DFT results

We ran PBEsol on Ag [Fm-3m] (+1.5% biaxial strain in the (111) plane, other dimensions held) and found that its D(E) averaged from about 0.2 eV below to about 0.2 eV above EF is 0.268 states/eV per atom, its avg. Fermi velocity vF is 14.07 10⁵ m/s, its strain energy per atom is 5.835 meV atom⁻¹ and its half-trace of the in-plane stress tensor (compression negative) is 3.662 GPa.

When RuCrP2 [No. 26] is calculated with PBEsol, the D(E) averaged from about 0.2 eV below to about 0.2 eV above EF is 0.773 states/eV per atom.

When Co2TiSi2 [I4/mmm] is calculated with HSE06, the D(E) averaged from about 0.2 eV below to about 0.2 eV above EF is 0.319 states/eV per atom.

We ran LAK on Cs2AgGeBr5Cl [No. 107] (on the lattice of Cs2AgPbBr5Cl) and found that its D(E) averaged from about 0.2 eV below to about 0.2 eV above EF is 0.169 states/eV per atom.

We ran WC on Pd2Ge [No. 194] (on the lattice of Pd2Sn) and found that its D(E) averaged from about 0.2 eV below to about 0.2 eV above EF is 0.686 states/eV per atom.

We ran r2SCAN on Co5PtCu [No. 107] (+2.25% shear strain between [110] and [001]) and found that its D(E) averaged from about 0.2 eV below to about 0.2 eV above EF is 0.674 states/eV per atom, its spin polarization near EF is -58.33 %, its maximum site-projected spin moment is 2.061 μB, its strain energy per atom is 2.503 meV atom⁻¹ and its shear stress component is 3.034 GPa.

When ZrNiGe4 [No. 123] (+1% biaxial strain in the (001) plane) is calculated with AM05, the D(E) averaged from about 0.2 eV below to about 0.2 eV above EF is 0.455 states/eV per atom.

We ran r2SCAN-L on WRu8 [No. 139] and found that its D(E) averaged from about 0.2 eV below to about 0.2 eV above EF is 1.108 states/eV per atom.

We ran PBEsol on Cd2NiO3 [No. 164] and found that its D(E) averaged from about 0.2 eV below to about 0.2 eV above EF is 0.163 states/eV per atom and its maximum site-projected spin moment is 1.478 μB.

When CaScPd2As2 [No. 164] is calculated with r2SCAN, the D(E) averaged from about 0.2 eV below to about 0.2 eV above EF is 0.396 states/eV per atom.

When Ti6PdSe2 [No. 189] (on the lattice of Zr6PdSe2) is calculated with r2SCAN, the D(E) averaged from about 0.2 eV below to about 0.2 eV above EF is 0.754 states/eV per atom, the Hill-averaged shear modulus GH is 30.35 GPa, the Young's modulus (Voigt–Reuss–Hill average) is 73.88 GPa, the elastic stiffness constant C11 is 83.82 GPa, the elastic stiffness constant C12 is 26.60 GPa and the elastic stiffness constant C13 is 20.53 GPa.

We ran rSCAN on NiPtAl2 [No. 123] (+4.5% shear strain between [100] and [001]) and found that its D(E) averaged from about 0.2 eV below to about 0.2 eV above EF is 0.399 states/eV per atom, its avg. Fermi velocity vF is 6.887 10⁵ m/s, its strain energy per atom is 9.085 meV atom⁻¹ and its shear stress component is 4.900 GPa.

We ran PBEsol on TaAu6Ni2 [No. 12] (on the lattice of TaPt6Ni2) and found that its D(E) averaged from about 0.2 eV below to about 0.2 eV above EF is 0.363 states/eV per atom.

We ran PBEsol on Ca3Y [No. 65] (at 4 GPa) and found that its D(E) averaged from about 0.2 eV below to about 0.2 eV above EF is 1.624 states/eV per atom and its avg. Fermi velocity vF is 1.542 10⁵ m/s.

We ran r2SCAN+SOC on WGaBr6 [No. 216] and found that its D(E) averaged from about 0.2 eV below to about 0.2 eV above EF is 0.869 states/eV per atom.

We ran r2SCAN on IrCo5 [C2/m] and found that its D(E) averaged from about 0.2 eV below to about 0.2 eV above EF is 0.897 states/eV per atom, its spin polarization near EF is -59.93 % and its maximum site-projected spin moment is 1.924 μB.

We ran r2SCAN on InB3NP3 [Pm] (at 9 GPa) and found that its D(E) averaged from about 0.2 eV below to about 0.2 eV above EF is 0.180 states/eV per atom.

We ran PBEsol on HgMoIr2 [No. 123] and found that its D(E) averaged from about 0.2 eV below to about 0.2 eV above EF is 0.543 states/eV per atom, its avg. Fermi velocity vF is 6.240 10⁵ m/s, its Hill-averaged shear modulus GH is 100.3 GPa, its Young's modulus (Voigt–Reuss–Hill average) is 264.4 GPa, its elastic stiffness constant C11 is 465.4 GPa and its elastic stiffness constant C12 is 114.2 GPa.

We ran PBEsol on Ni3In4Sn [No. 99] (+0.75% uniaxial strain along [110]) (remark: doubtful) and found that its D(E) averaged from about 0.2 eV below to about 0.2 eV above EF is 0.479 states/eV per atom.

When Mo4CoRh [F-43m] (on the lattice of Cr4CoRh) is calculated with r2SCAN, the D(E) averaged from about 0.2 eV below to about 0.2 eV above EF is 0.604 states/eV per atom, the Hill-averaged shear modulus GH is 178.7 GPa, the Young's modulus (Voigt–Reuss–Hill average) is 490.3 GPa, the elastic stiffness constant C11 is 868.8 GPa, the elastic stiffness constant C12 is 525.6 GPa and the elastic stiffness constant C44 is 183.5 GPa.

We ran SCAN on TaMoW2 [No. 225] and found that its D(E) averaged from about 0.2 eV below to about 0.2 eV above EF is 0.425 states/eV per atom.

We ran PBEsol on HfMoWN3 [Imm2] (at 2.5 GPa) and found that its D(E) averaged from about 0.2 eV below to about 0.2 eV above EF is 0.488 states/eV per atom.

When ZrTaV6 [No. 38] is calculated with r2SCAN+SOC, the D(E) averaged from about 0.2 eV below to about 0.2 eV above EF is 1.492 states/eV per atom.

We ran vdW-DF-cx on SrRh2SiGe [No. 107] and found that its D(E) averaged from about 0.2 eV below to about 0.2 eV above EF is 0.309 states/eV per atom.

When SmCuO3 [No. 221] is calculated with TASK, the D(E) averaged from about 0.2 eV below to about 0.2 eV above EF is 1.390 states/eV per atom, the spin polarization near EF is 85.73 % and the maximum site-projected spin moment is 5.054 μB.

When HfZr2Cu [P4/mmm] is calculated with MS-PBEl, the D(E) averaged from about 0.2 eV below to about 0.2 eV above EF is 0.798 states/eV per atom.

We ran SCAN on TaZn7 [No. 225] and found that its D(E) averaged from about 0.2 eV below to about 0.2 eV above EF is 0.245 states/eV per atom.

We ran PBEsol on TaHf6 [No. 139] (remark: doubtful) and found that its D(E) averaged from about 0.2 eV below to about 0.2 eV above EF is 1.494 states/eV per atom.

We ran HSE06 on InSbH6 [No. 225] and found that its D(E) averaged from about 0.2 eV below to about 0.2 eV above EF is 0.102 states/eV per atom.

When MgScIr4 [No. 216] (-0.5% uniaxial strain along [111]) is calculated with HSE06, the D(E) averaged from about 0.2 eV below to about 0.2 eV above EF is 0.635 states/eV per atom, the strain energy per atom is 0.406 meV atom⁻¹ and the applied uniaxial stress (σ > 0 for tension) is -1.567 GPa.

We ran r2SCAN on Zr4InBi [No. 65] and found that its D(E) averaged from about 0.2 eV below to about 0.2 eV above EF is 0.620 states/eV per atom.

We ran PBEsol on Sr2Fe2OSe2F2 [No. 139] (spins alternating (101) planes) and found that its D(E) averaged from about 0.2 eV below to about 0.2 eV above EF is 0.651 states/eV per atom, its maximum site-projected spin moment is 3.008 μB and its E − EFM (reference started ferromagnetic) is 49.89 meV per Fe atom.